Calculated properties

N12-SX gives Pd7Ge [Fm-3m] an electronic DOS in a window of about ±0.2 eV centered on the Fermi energy of 0.713 states/eV per atom.

PET-MAD-S 1.6 (machine-learned potential) gives V2TaN3 [R32] a bulk modulus B of 298 GPa.